Simulation summary

DFT (r2SCAN) gives PdF₄ (P2₁2₁2₁) a m_h* (∥ b) of 4.0 m_e, a hole effective mass along a of 10 m_e and a hole effective mass along the c axis of 16 m_e. r2SCAN+rVV10 predicts that LiAg₅Br₆ (P3m1) has a m_h* (ab plane) of 0.77 m_e. r2SCAN+rVV10 gives TlSnIF2 (P21/m) a m*_h (19° off [101]) of 0.67 m_e, a m_h* (∥ b) of 1.5 m_e and an effective hole mass m_h parallel to [10−1] of 2.1 m_e. r2SCAN+rVV10 predicts that MgSn₃Br₂Cl₆ (C2/m) has a hole band mass in a direction inclined at 17° to [001] of 0.96 m_e, a m_h* (∥ b) of 1.5 m_e and a m* of holes at 17° from the normal to (100) of 1.6 m_e. r2SCAN+rVV10 predicts that Rb2MnP2S6 (P21/c) has a m*_h (7° off [10−1]) of 8.9 m_e and a m*_h (19° off [101]) of 32 m_e. DFT (r2SCAN) predicts that InThNS2 (P4/nmm) has a m_h* (ab plane) of 0.78 m_e. r2SCAN+rVV10 predicts that Ca2CuO2I2 (I4/mmm) has a m_h* (ab plane) of 0.47 m_e and a hole effective mass along the c axis of 38 m_e. Measurements on Sb2Te3 (R-3m) find a hole mass of 0.14 m_e (in the basal plane, lower valence band, cyclotron mass, B parallel to c) and a hole mass of 0.59 m_e (single crystal, along c, p-type, one type of hole, reflectivity). r2SCAN+rVV10 predicts that rhombohedral Sb₂Te₃ has a m_h* (ab plane) of 0.091 m_e and a hole effective mass along the c axis of 0.24 m_e. DFT (r2SCAN) gives Rb₂Ga₂O(PO₄)₂ (P-1) an effective mass of holes at 10° to the a-axis of 5.9 m_e, an effective hole mass at 11 degrees from the direction perpendicular to the a–c plane of 11 m_e and a hole band mass in a direction inclined at 14° to [001] of 16 m_e. r2SCAN+rVV10 gives C12H10N2O4SZn (C2/c) a hole effective mass along a of 0.75 m_e. r2SCAN+rVV10 predicts that Rb₃Y₂InS₆ (C2/m) has a hole effective mass along a of 1.3 m_e, a m_h* (∥ b) of 1.3 m_e and an effective mass of holes along c* of 5.2 m_e. r2SCAN+rVV10 gives C₁₆H₁₉ClO₂S (P-1) a hole band mass in a direction inclined at 7° to [001] of 6.6 m_e, an effective hole mass at 10 degrees from the direction perpendicular to the a–c plane of 13 m_e and a m* of holes at 5° from the normal to (100) of 28 m_e. r2SCAN+U gives ScCrTaO6 (P42nm) a m_h* (ab plane) of 1.8 m_e and a hole effective mass along the c axis of 3.0 m_e. r2SCAN+rVV10 predicts that Cs₃ScPu₂Se₆ (C2/m) has a m_h* (∥ b) of 0.35 m_e, an effective mass of holes at 4° to the a-axis of 0.91 m_e and an effective hole mass along a direction tilted 4° from the normal to the a–b plane of 10 m_e. DFT (r2SCAN) predicts that SrSbTeO₆ (P-31c) has a m_h* (ab plane) of 3.4 m_e. DFT (r2SCAN) gives CsKBi₂O₄ (C2) a hole band mass in a direction inclined at 18° to [001] of 1.1 m_e, a m_h* (∥ b) of 3.6 m_e and a m* of holes at 18° from the normal to (100) of 7.9 m_e. DFT (r2SCAN) predicts that Rb3KBe2F8 (P-3m1) has a m_h* (ab plane) of 48 m_e and a hole effective mass along the c axis of 28 m_e. DFT (r2SCAN) predicts that KCuTiSe₃ (P2₁/m) has a m_h* (∥ b) of 0.35 m_e, an effective hole mass m_h parallel to [101] of 1.3 m_e and a m*_h (6° off [10−1]) of 49 m_e. r2SCAN+rVV10 gives NaH₆TeO₆F (R3) a m_h* (ab plane) of 24 m_e and a hole effective mass along the c axis of 5.8 m_e. r2SCAN+rVV10 gives GaGeI (Cmcm) a hole effective mass along a of 0.059 m_e, a m_h* (∥ b) of 1.4 m_e and a hole effective mass along the c axis of 1.8 m_e. DFT (r2SCAN) gives Cs2GaH3P4O14 (P21/c) a m_h* (∥ b) of 6.7 m_e, a m*_h (23° off [101]) of 13 m_e and an effective mass of holes at 30° to the a-axis of 25 m_e. DFT (r2SCAN) gives TlCuZrSe2S (Cmcm) a hole effective mass along a of 0.26 m_e and a hole effective mass along the c axis of 0.93 m_e. r2SCAN+rVV10 gives Fr2TaSCl5 (I4mm) a m_h* (ab plane) of 4.2 m_e and a hole effective mass along the c axis of 2.6 m_e. r2SCAN+U+rVV10 predicts that ZnMnIn₂Br₆ (P1) has a m*_h (3° off [01−1]) of 3.0 m_e, a m*_h (5° off [1−1−1]) of 7.2 m_e and an effective mass of holes at 5° to the a-axis of 9.6 m_e. r2SCAN+rVV10 predicts that Tl₅LaCl₈ (I-4) has a m_h* (ab plane) of 2.2 m_e and a hole effective mass along the c axis of 1.2 m_e. DFT (r2SCAN) gives Na3AsSO3·7H2O (P21) a hole effective mass along a of 13 m_e, a m_h* (∥ b) of 32 m_e and a hole effective mass along the c axis of 38 m_e. r2SCAN+rVV10 predicts that BaCaAs₂ (P-6m2) has a m_h* (ab plane) of 0.82 m_e and a hole effective mass along the c axis of 0.63 m_e. r2SCAN+rVV10 predicts that Rb₂PuI₄Cl₂ (P-1) has a m*_h (16° off [10−1]) of 1.3 m_e, a m*_h (20° off [1−11]) of 3.2 m_e and a m*_h (14° off [110]) of 6.2 m_e. r2SCAN+U+rVV10 gives Fr₂Mn₃Cl₈ (C2/m) a hole effective mass along the c axis of 6.7 m_e. r2SCAN+U predicts that Sr₂MnPdO₆ (R-3) has a m_h* (ab plane) of 2.5 m_e and a hole effective mass along the c axis of 3.3 m_e. r2SCAN+rVV10 gives CuAlTe2 (Pm) a m_h* (∥ b) of 0.17 m_e, a hole band mass in a direction inclined at 3° to [001] of 0.85 m_e and a m* of holes at 3° from the normal to (100) of 3.2 m_e. r2SCAN+rVV10 gives C10H8CdN6S2 (Cmce) a hole effective mass along the c axis of 2.0 m_e, a m_h* (∥ b) of 7.9 m_e and a hole effective mass along a of 37 m_e.